Calculated properties

At the optB88-vdW level, Ca2PF(100) surface in Pmmn, #59 (slab thickness = 9.6 Å) shows a surface energy of 1.44 J/m2. At the r2SCAN level, neutral v_Ge (site 3 of 3) in Ge3Si6C in Imm2, #44 (50-atom host supercell) shows a mean outward shift of the defect site's first shell of neighbours of -0.321 Å and a largest shift of a host atom of 0.522 Å. At the r2SCAN level, the (11-20) surface of Cd2Zn3S2Se3 in R3m (6.0 Å film) shows an ionization energy of 6.00 eV. According to r2SCAN+D3(BJ), a sheet of HgTeSe2 in C2/m (5 layers) has an electron affinity of 4.47 eV. At the LDA level, HfTiPd2Ge4 in P4mm, #99 shows a calculated band gap of 0.00 eV. At the HSE06 level, neutral v_Te in a sheet of indium monotelluride (InTe) (36-atom host supercell) (remark: doubtful) shows an ionization energy of 5.54 eV. According to MEAM (force field), PdNi7(11-20) surface in R-3m, #166 (slab thickness = 6.3 Å) has a surface energy of 1.92 J/m2. According to HSE06, a (10-11) slab of calcium nitride (Ca3N2) in P-3m1, #164 (slab thickness = 14.8 Å) has an electron affinity of 1.24 eV. At the PBEsol+D3(BJ) level, beta-silver gallium oxide shows a calculated band gap of 0.25 eV. As measured, it has a band gap of 2.1 eV (β). At the HSE06 level, Ir4Pt5(100) surface in I4/mmm, #139 (slab thickness = 12.4 Å) (remark: doubtful: it includes the strain energy of another functional's geometry) shows a surface energy of 2.26 J/m2. At the PET-MAD-S 1.6 (machine-learned potential) level, Nb5Ir4Rh(101) surface in P4/mmm, #123 (slab thickness = 5.6 Å) shows a surface energy of 2.92 J/m2. According to PBEsol, InGa4AlP4Sb2 in Cm, #8 has an energy of mixing from In5AlP4Sb2 and Ga5AlP4Sb2 in the Cm structure of 7.821 meV/atom. According to PBEsol, ScAu3 in Pmmn has an energy of formation of -0.68 eV/atom. According to PBEsol, Ta_Pt in 1T-platinum ditelluride (1/9 substitution) has a substitution energy of 1.44 eV. According to r2SCAN+SOC, LaPt3B in Pm, #6 has a density of states within about 0.4 eV of the Fermi level of 0.173 states/eV per atom. At the HSE06 level, the (110) surface of Y2NiZn in Fm-3m (4.8 Å film) (remark: doubtful: it includes the strain energy of another functional's geometry) shows a surface energy of 1.00 J/m2.